When an In atom (bonded to 6 O; 3.92 Å from the defect) at an O vacancy holding two H (charge 0; as two H on metals; the missing O was bonded to 1 Ga and 2 Zn; nearest metals Zn at 1.5 Å, Zn at 2.7 Å, Zn at 2.8 Å, Zn at 3.5 Å and Ga at 3.5 Å) in InGaZnO4 in the amorphous state is calculated with DFT (r2SCAN) (remark: such values missed their lab check, which had only other elements; a learned potential made the glass; the structure isn't a minimum in HSE06; includes a lasting rearrangement of the glass), the C_Q (e²qQ/h) of ¹¹⁵In is 264 MHz and the η (EFG) is 0.54.